Simulation summary

r2SCAN+rVV10 run on Cs2Ge3Cl8 (space group C2/m) finished: enthalpy of formation = -1.35 eV atom⁻¹